First-principles data

Compound; Space group; Case; Method; Result
trigonal InGa2Al3N6; P31m, no. 157; -; r²SCAN; "ω_max(Γ) of the simulation cell 722.9 1/cm; ΔH_mix relative to GaAlN2 (P3m1) and InAlN2 (P3m1) -8.485 meV per atom"
monoclinic MgZnV2F10; C2, no. 5; -; MACE-MPA-0 (machine-learned potential); "ω_max(Γ) of the simulation cell 588.9 1/cm; ΔH_mix relative to MgVF5 (C2/c) and ZnVF5 (C2/c) -0.223 meV per atom"
ZnCdGe2P4; I-4; -; PBEsol; "ω_max(Γ) of the simulation cell 388.6 1/cm; ΔH_mix relative to CdGeP2 (I-42d) and ZnGeP2 (I-42d) 9.246 meV per atom"
Sn3Si; P-4m2; -; PBE; "ω_max(Γ) of the simulation cell 304.5 1/cm; mixing enthalpy (reference states: Si and Sn, both in space group Fd-3m) 107.3 meV per atom"
monoclinic Cs9K3In2As6; Pm, no. 6; -; PET-OMat-S (machine-learned potential); "ω_max(Γ) of the simulation cell 196.4 1/cm; ΔH_mix relative to Cs6InAs3 (P21/m) and K6InAs3 (P21/m) 6.856 meV per atom"
tetragonal ordered LiBr0.5Cl0.5; P4/mmm, no. 123; -; r²SCAN; "ω_max(Γ) of the simulation cell 266.8 1/cm; ΔH_mix relative to LiCl (Fm-3m) and LiBr (Fm-3m) 15.77 meV per atom"
monoclinic Cs4Bi3Cl3; Cm, no. 8; -; MACE-MPA-0 (machine-learned potential); ω_max(Γ) of the simulation cell 150.1 1/cm
gray arsenic; -; -; AM05; ω_max(Γ) of the simulation cell 254.6 1/cm
monoclinic ordered Mg0.5Cd0.5Se; Cm, no. 8; -; PBEsol; ω_max(Γ) of the simulation cell 295.6 1/cm
orthorhombic K3BiS4; Cmc21, no. 36; -; PET-OMat-S+D3(BJ) (machine-learned potential); ω_max(Γ) of the simulation cell 313.5 1/cm
AlSb; F-43m; -; PBE; ω_max(Γ) of the simulation cell 328.1 1/cm
Al2B2P3N; P-6m2; -; LDA; ω_max(Γ) of the simulation cell 895.8 1/cm
Ga2TeS; -; sheet; PET-MAD-S 1.6 (machine-learned potential); ω_max(Γ) of the simulation cell 320.9 1/cm
tetragonal Ba2SrPbO; P4/mmm, no. 123; -; PBE; ω_max(Γ) of the simulation cell 190.1 1/cm
fluorite-type magnesium difluoride; Fm-3m, no. 225; -; PBEsol; ω_max(Γ) of the simulation cell 472.4 1/cm
tetragonal SrCaZrTiO6; I-4, no. 82; -; PBE; ω_max(Γ) of the simulation cell 783.9 1/cm
CaPbI4; P2/m; -; PBEsol+D3(BJ); "ω_max(Γ) of the simulation cell 213.0 1/cm; ΔH_mix relative to PbI2 (P-3m1) and CaI2 (P-3m1) 0.573 meV per atom"
BaSrZr2O6; I-42m; -; PBE; "ω_max(Γ) of the simulation cell 764.0 1/cm; Voigt–Reuss–Hill shear modulus 87.97 GPa; isotropic Young's modulus in the Voigt–Reuss–Hill (VRH) scheme 218.9 GPa; C11 239.9 GPa; C12 77.28 GPa; C13 88.54 GPa"
3C-germanium carbide; -; -; AM05; ω_max(Γ) of the simulation cell 750.0 1/cm
trigonal ordered In0.5Al0.5N; P3m1, no. 156; -; r²SCAN; ω_max(Γ) of the simulation cell 723.5 1/cm
Ag2Ga2SeS3; C2; -; PBEsol; "ω_max(Γ) of the simulation cell 355.9 1/cm; ΔH_mix relative to AgGaS2 (I-42d) and AgGaSe2 (I-42d) 2.618 meV per atom"
orthorhombic carborundum (SiC); Imm2, no. 44; -; PBE; "ω_max(Γ) of the simulation cell 895.5 1/cm; mixing enthalpy (reference states: Si and C, both in space group I4/mmm) 44.62 meV per atom"
cubic ordered Si0.625Ge0.375; P-43m, no. 215; -; PBE; ω_max(Γ) of the simulation cell 456.2 1/cm
tetragonal ordered Al0.75Ga0.25Se; I-42m, no. 121; -; PET-OMat-S (machine-learned potential); ω_max(Γ) of the simulation cell 361.6 1/cm